DFT results

amorphous SiO2 film surface with an areal OH density of 4.1/nm², reaction O-H* + MoOCl4 → O-MoOCl3* + HCl, 1.45 nm² surface unit cell, gas-phase pressure of 10 Pa by transition-state theory on optB88-vdW//r²SCAN+rVV10 (remark: r2SCAN+rVV10 missed its lab check on sticking probabilities; one patch of a glass that a learned potential made; the slab has a lower form) → Arrhenius activation energy Ea with the adsorbed state as initial state, T = 250 °C 0.41 eV, common logarithm of the forward reaction rate coefficient (per second, from the adsorbed state) at 250 °C 8.3, log10 of the reverse rate constant in s⁻¹ at 250 °C 11.5, log10 of the fraction of impinging molecules that react at 250 °C -1.1